Computed values

[harmonic transition-state theory on r2SCAN+rVV10//rev-vdW-DF2] reaction CHCHCHCHCCHC* + O* → CCHCHCHCCHC* + OH* on the Ir(111) surface (remark: the same calculation in rev-vdW-DF2 missed its lab check on barriers): log10 of the forward rate constant in s⁻¹ at 200 °C, per site at unit coverages = -3.8, log10 of the forward rate constant in s⁻¹ at 300 °C, per site at unit coverages = -0.8, log10 of the forward rate constant in s⁻¹ at 400 °C, per site at unit coverages = 1.3, log10 of the site-normalized backward rate constant in s⁻¹ at unit coverages, 300 °C = -0.7
[rev-vdW-DF2] the reaction ScCp2Cl* → Sc(cyclo[CCHCHCHCH])CpCl* + H* on Al/Sc-terminated Al3Sc(111) (remark: this method puts whole depositions too far uphill): ΔE_rxn (species adsorbed separately) = -0.92 eV
[LAK on r2SCAN geometries] amorphous In-Ga-Zn-O (In:Ga:Zn = 2:2:1), O atom (bonded to 2 In and 2 Zn at 1.92 to 2.30 Å), defect-free, quenched sample 8 (remark: such values missed their lab check; a learned potential made the glass): electric quadrupole coupling constant C_Q of the O-17 nucleus = 2.39 MHz
[RPBE//r2SCAN+rVV10] clean Si(001)-(2×1) capped with a single atomic layer of Ge, reaction Al (adatom) + Ge (top layer) → Al (top layer) + Ge (adatom) (incorporation of an adatom), 2.36 nm² cell (remark: not checked against measurements; includes a rearrangement of the surface): incorporation energy (negative if favorable) = -0.04 eV
[HSE06 hybrid DFT] zircon-type hafnium(IV) silicate, interstitial hydrogen atom complexed with a missing oxygen atom, charge 0, spin 1/2, about Cs symmetry, nucleus: Si with 4 O at 1.62 to 1.63 Å, 3.6 Å from the atom with the most spin (remark: this charge is never the stable one): net spin within the atom's Voronoi cell = 0.010 electrons, s-projected spin magnetization within the atom's PAW sphere = 0.005 electrons, spin-up minus spin-down p occupation in the atom's PAW sphere = 0.002 electrons, d contribution to the site's PAW-sphere spin magnetisation = 0.002 electrons
[ωB97M-V/C-PCM//B3LYP-D4 with no outer waters and a literature proton hydration energy] dissociation of aqueous [Ga(HO2)(H2O)5]²⁺ into [Ga(HO2)(OH)(H2O)4]⁺ and H⁺, ligand, in any protonation state: peroxide (remark: the same calculation in ωB97M-V/SMD missed its lab check): pKa value at 25 °C = -6.9
[ωB97X-D3(BJ)] gaseous SnH2Br⁺, singlet, cation of: bromodihydridotin: ZPE correction = 0.381 eV
[r2SCAN+rVV10] Au/Cu(100), single adatom at a close-packed step (remark: this method missed its lab check on barriers): migration barrier on the upper terrace, by hopping = 0.605 eV, energy barrier for hops parallel to the step, at its lower edge = 0.330 eV, energy barrier for an adatom at the upper step edge to hop down to the lower terrace = 0.816 eV, additional step-edge barrier for hopping down, taken as descent saddle energy minus terrace saddle energy = 0.266 eV, step-down diffusion barrier via atomic exchange, relative to the upper-edge site = 0.715 eV, ES barrier for descent by exchange, E_saddle(step) − E_saddle(terrace) = 0.166 eV
[r2SCAN+rVV10] hydroxylated monoclinic ZrO2(-111) with 4.5 bridging OH nm⁻², MoCl5 adsorbed on a full inhibitor layer of acetylacetone (enol) (bound by Hacac + OH* → C5H7O2* + H2O; 3.0 per nm²), less one molecule per cell,, 1.33 nm² cell (remark: not checked against measurements; the reference layer relaxed to a lower form): adsorption energy of the intact molecule, negative when bound = -0.78 eV
[ωB97M-V/SMD//B3LYP-D4 with no outer waters] aqueous C2H3O2⁻, singlet; ligand, in any protonation state: acetate: HOMO energy = -9.431 eV, LUMO level (possibly a diffuse orbital) = 1.207 eV, ΔG_solv (implicit solvent) = -301.2 kJ/mol, dipole moment (origin at the center of mass) = 5.56 D
[ωB97X-D3(BJ)] gaseous TeBr3, name: tellurium tribromide: shortest distance from the central tellurium atom to a ligand bromine atom = 2.437 Å, maximum centre-to-ligand Te–Br distance = 2.564 Å, smallest Br–Te–Br bond angle = 92 degrees, ∠(Br–Te–Br)_max = 148 degrees
[DFT (PBEsol)] pseudomorphic Ta/Al(100) (remark: the same calculation in r2SCAN+rVV10 missed its lab check on wetting): ΔE per atom for adding monolayer 1 from unstrained bulk metal (< 0 for wetting) = 0.80 eV, energy per atom to add ML 2, referenced to strain-free bulk metal = 0.05 eV, energy per atom to add ML 3, referenced to strain-free bulk metal = 0.14 eV, Δγ for the first monolayer, bulk-metal reference = 1.59 J m-2, E_b per atom at 1 ML vs. free atoms (positive = bound) = 8.13 eV, overlayer-to-subsurface energy difference per atom, E_sub − E_surf, for the first ML capped by one substrate layer = -1.00 eV
[r2SCAN+rVV10] benzene adsorbed on Ru(0001), with a quarter layer of O in hcp hollows (2×2), coverage 0.99 per nm², intact: Q_Bader(adsorbate), net = -0.16 e, adsorption-induced work function change = -1.03 eV
[ωB97X-D3(BJ)] activated complex in the gas-phase addition reaction between MoO2I2 and HCHO that gives Mo(HCOO)(OH)I2, singlet path, step 2 of 2: magnitude of the imaginary vibrational frequency = 1710 cm⁻¹, length of the additional Mo-C bond between the two reactants = 2.38 Å, Mayer bond order of the extra molybdenum–carbon bond connecting the two reactant fragments = 0.20, length of the additional Mo-O bond between the two reactants = 1.99 Å, Mayer bond order of the extra molybdenum–oxygen bond connecting the two reactant fragments = 0.86, sum of Hirshfeld charges on the atoms of the first reactant = 0.00 e
[optB88-vdW//rev-vdW-DF2] reaction RhO(EtCp)* → Rh(EtCp)* + O* on Rh(111) (remark: this method puts whole depositions too far uphill): ΔE_rxn (species adsorbed separately) = -0.25 eV
[RPBE on r2SCAN geometries] IrO2 (iridium(IV) oxide) [P42/mnm, tetragonal], neutral missing iridium atom, rich limits set by the pure elements or spontaneous vacancies, ignoring other compounds (remark: not checked against measurements): E_f (Ir-rich) = 2.20 eV, E_f (O-rich) = 0.38 eV
[r2SCAN on r2SCAN+rVV10 geometries] pristine NiSi(010) in the Pnma setting with b as the smallest lattice parameter, intact adsorbed C2H2, coverage 0.89 per nm² (remark: the thin slab distorts; the surface is metastable, as it has a lower form): Φ (with adsorbate) = 4.55 eV
[CCSD(T)//ωB97X-D3(BJ)] gas-phase dissociative electron attachment e⁻ + AlPhCl2 → AlCl2⁻ + Ph (remark: not checked against measurements): reaction threshold energy from thermochemistry at 0 K = 1.74 eV
[HSE06 on r2SCAN geometries] Sb-doped 3C-SiC (F-43m, 7.6×10²⁰ cm⁻³, 1.56% of C sites substituted), periodic array of neutral dopants, at the undoped r2SCAN lattice, no spin-orbit coupling (remark: this method missed its lab check): theoretical change in E_g on adding as many electrons to the undoped host in jellium = -0.034 eV, electron optical mass in the jellium-doped pure host at equal carrier density = 0.332 m_0, unscreened ħω_p (undoped host, same electron count, jellium background) = 1.77 eV
[harmonic transition-state theory on r2SCAN+rVV10//rev-vdW-DF2] H-transfer step from adsorbed CH3N(C)CHCN(CH2)CH3 to the Co(0001) surface, CH3N(C)CHCN(CH2)CH3* → CH3N(C)CHCN(CH)CH3* + H* (remark: the same calculation in rev-vdW-DF2 missed its lab check on barriers): log10 of the site-normalized backward rate constant in s⁻¹ at unit coverages, 300 °C = 7.5
[r2SCAN on r2SCAN+rVV10 geometries] free-standing Hf0.5Zr0.5O2 slab (parent phase: polar orthorhombic Pca21, orientation: (100), cation layers: 8), polar axis c, Hf and Zr in alternate planes, in-plane lattice relaxed, with areas as cut, bare, faces named by its polarization as cut (remark: not checked against measurements; the film left that phase as it relaxed, and what it became depends on the search): slab energy in excess of the bulk crystal divided by the total area of both surfaces = 1.263 J m-2, E − E(bulk monoclinic P21/c) = 305.8 meV per cation, E_vac(P+ face) − E_vac(P− face) = 0.00 eV
[rev-vdW-DF2//r2SCAN+rVV10] amorphous Si3N4 with 4.3 NH2 and 4.3 NH per nm², reaction [C2H3O2]* + Mo(NtBu)2(NMe2)2 → NMe2* + [C2H3O2]Mo(NtBu)2(NMe2) (Mo(NtBu)2(NMe2)2 = bis(tert-butylimido)bis(dimethylamido)molybdenum) at a full inhibitor layer of acetic acid (bound by AcOH + NH2* → C2H3O2* + NH3; 4.3 per nm²), 1.16 nm² cell (remark: not checked against measurements; its edge-sharing tetrahedra may be unusually reactive; one patch of a glass that a learned potential made; other bonds change too; the slab has a lower form): energy of the adsorbed products relative to the separated reactants = 0.50 eV, net reaction energy with reactants and products at infinite separation = 1.25 eV
[DFT-LDA] tetragonal (P42/nmc) HfO2 with Ca on 3.12% of the cation sites, compensating vacancies on 1.56% of the O sites and uncompensated vacancies on 1.56% of the O sites, stress-free, one quasi-random Hf31CaO62 cell (remark: not checked against measurements; the tetragonal cell is distorted, and is tetragonal only on average): shortest cell edge in the pseudocubic setting = 5.019 Å, length of the middle pseudocubic axis = 5.026 Å, long-axis lattice parameter of the pseudocubic cell = 5.099 Å
[r2SCAN meta-GGA] quartz (silicon(IV) oxide) [P3221, trigonal], tellurium-on-oxygen substitution, net spin 1 μB at charge +1 and 0 μB at charge 0 (remark: such barriers missed their lab check, and real ones can be far lower): ΔE_b for hole capture, q = 0 (classical, from potential energy curves along the configuration coordinate) = 0.42 eV, activation barrier for capture of a hole at charge 0, Marcus model = 0.37 eV
[DFT (PBEsol)] Si-substituted anatase TiO2 (1 Si on Ti sites per 16 formula units), stress-free (remark: the same calculation in r2SCAN+rVV10 missed its lab check; these methods wrongly put other TiO2 phases below rutile): total energy referenced to the rutile polymorph = -51.5 meV per formula unit
[ωB97M-V//ωB97X-D3(BJ)] gaseous Al(CH2Ph)Cl2, name: (benzyl)dichloroaluminium: cation relaxation energy (E_relaxed − E_neutral geometry) = -0.40 eV
[HSE06 + Boltzmann transport with a constant mean free path] BaRh3Pb6 [Cmcm, orthorhombic], r2SCAN structure, axes c < a < b (remark: the same calculation in r2SCAN missed its lab check; the mean Hall coefficient's sign depends on the scattering that is assumed; so anisotropic that a polycrystal's value can lie far from the mean): normal Hall coefficient at 295 K (low field along a, negative for n-type conduction) = 0.321 ×10⁻¹⁰ m³/C, weak-field ordinary Hall coefficient at 295 K with the magnetic field along the b axis = 2.94 ×10⁻¹⁰ m³/C, low-field ordinary Hall coeff. (295 K, B ∥ c, n-type negative) = 6.48 ×10⁻¹⁰ m³/C, ordinary Hall coefficient R_0 in the weak-field limit at 295 K, averaged over directions (negative for electron-like carriers) = 3.25 ×10⁻¹⁰ m³/C
[HISS] Si dangling bond bonded to two Si atoms and one Ge atom near the interface of a HfO2/SiO2 gate stack on strained Si0.75Ge0.25(001), Si0.75Ge0.25 at the in-plane lattice constant of Si, 0.4 Å into the Si0.75Ge0.25 from interface 1, the upper (001) face of Si0.75Ge0.25 against SiO2, total charge +1, reaction: Si-H + H on an anion → bare Si + H2 (remark: one path at one site in one model; the same calculation in HSE06 missed its lab check): transition-state energy relative to an isolated neutral dangling bond, gas-phase H2 and a hole at the valence-band maximum of Si0.75Ge0.25 = 0.85 eV, relative energy of the final state (zero = isolated neutral dangling bond + H2 gas + hole at E_V of Si0.75Ge0.25) = -0.02 eV
[CCSD(T)//ωB97X-D3(BJ)] gaseous RuF(OH), name: fluoro(hydroxo)ruthenium (remark: not checked against measurements; a ground state's spin is unsure): adiabatic ionization potential = 9.56 eV
[B2GP-PLYP-D3(BJ)//ωB97X-D3(BJ)] H⁻ formation from gaseous RuH2F by electron-induced ion-pair dissociation, leaving RuHF⁺ (remark: not checked against measurements; a species has a lower, rearranged form): reaction threshold energy from thermochemistry at 0 K = 10.69 eV
[rev-vdW-DF2 on r2SCAN+rVV10 geometries] single Ti atom on freestanding graphene containing a C monovacancy at 4% biaxial tension (remark: not checked against measurements; the saddle is unconfirmed; leaving the opening costs more): penetration barrier through the sheet from the landing site = 2.92 eV
[B2GP-PLYP-D3(BJ)//ωB97X-D3(BJ)] gas-phase dissociative electron attachment e⁻ + Ni(OH)(acac) → Ni(acac)⁻ + OH, acac: acetylacetonato (remark: not checked against measurements): reaction threshold energy from thermochemistry at 0 K = 2.81 eV